Simulation summary

Ge (space group Fd-3m), N on Ge's site at the 30° Shockley partial, Burgers vector 1/6⟨112⟩, line along ⟨110⟩, glide plane (111), core structure: glide set, with its core atoms paired along the line, one defect per 16.1 Å of line
functional: DFT-r2SCAN
distance from N to its nearest atom (in the bulk, charge -1): 1.94 Å
Löwdin charge of N (in the bulk, charge -1): -0.76 e

gaseous CoH, name: cobalt monohydride
functional: G0W0@ωB97X-D3(BJ)//ωB97X-D3(BJ)
remark: not checked against measurements
binding energy of occupied level 1 (counted from the highest, with levels of like energy grouped): 7.4 eV
binding energy of occupied level 2 (counted from the highest, with levels of like energy grouped): 8.6 eV
binding energy of occupied level 3 (counted from the highest, with levels of like energy grouped): 8.7 eV
binding energy of occupied level 4 (counted from the highest, with levels of like energy grouped): 10.1 eV
binding energy of occupied level 5 (counted from the highest, with levels of like energy grouped): 10.7 eV
binding energy of occupied level 6 (counted from the highest, with levels of like energy grouped): 11.0 eV